DFT results

Formula; Symmetry; Method; Formation enthalpy [eV atom⁻¹]
RbCuSiS3; C2/m, no. 12; r²SCAN+rVV10; -0.88